DFT results

Compound  Case  Method  Remark  Transition-state energy referenced to the vapor-phase reactant [eV]
reaction N2H4* → NH2NH* + H* on Ru(0001) precovered with 0.6 cymene per nm²  1.59 nm² cell, cymene: p-cymene  optB88-vdW//rev-vdW-DF2  the same calculation in rev-vdW-DF2 missed its lab check on clean surfaces' barriers; any barrier to entering the layer is left out  -0.56